First-principles data

InS (indium monosulfide) (space group P6_3/mmc), external pressure of 1.5 GPa
functional: r2SCAN+rVV10
remark: doubtful: it includes the strain energy of another functional's geometry
H − H(C2/m): 302.5 meV/atom

HfSi4C5 (space group R3m)
functional: GFN1-xTB (tight binding)
lowest q = 0 optical phonon frequency ν_opt (minus sign if imaginary): 53.79 1/cm

ordered In0.5Al0.5BP2 (space group Amm2), +2% uniaxial deformation along [001]
functional: PET-MAD-S 1.6+D3(BJ) (machine-learned potential)
atomic volume: 16.7 A^3/atom

TiCoRu3Si10 (space group R3m), on the lattice of TiCoNi3Si10
functional: vdW-DF
density of states within about 0.4 eV of the Fermi energy: 0.451 states/eV per atom

WSe3 (tungsten triselenide) (space group P4/ncc)
functional: r²SCAN
atomic volume: 30.0 A^3/atom

AgCuZrS3 (space group Cmcm)
functional: LAK
remark: doubtful: it includes the strain energy of another functional's geometry
E_f: -1.02 eV per atom

cubic perovskite strontium stannate
functional: PBE
remark: without LO-TO splitting
maximum zone-center phonon frequency (no LO-TO splitting): 653 1/cm

ordered Hf0.5Ti0.5NbC2 (space group C2/m), biaxially strained by -1.5% in the (100) plane
functional: r²SCAN
atomic volume: 11.0 A^3/atom

LaYTa2O8 (space group C2), biaxially strained by -2.4% in the (100) plane
functional: PBEsol
atomic volume: 12.4 A^3/atom

NiAs-type ScTe (space group P63/mmc)
functional: PBE
atomic volume: 25.7 A^3/atom

ordered Si0.75Ge0.25O2 (space group C2)
functional: GW (G0W0 from PBE)
calculated smallest valence-to-conduction band gap at the same k-point: 8.076 eV

VMn3O8 (space group R-3m), ε = +2.25% along [11-20], all other strain components zero
functional: LDA
remark: doubtful: the average over energy may be far from the value at the Fermi level itself, and can even change the other way
spin polarization ratio near the Fermi energy: 13.19 %